{"compound": "Bi3NbO7", "space_group": "C2221", "method": "GGA-PBEsol", "E_f [eV per atom]": -1.8}
{"compound": "Pt2Ni3CuAl6", "space_group": "No. 38", "method": "DFT-LDA", "density of electronic states g(E) within roughly 0.4 eV on either side of the Fermi level [states/eV per atom]": 0.332}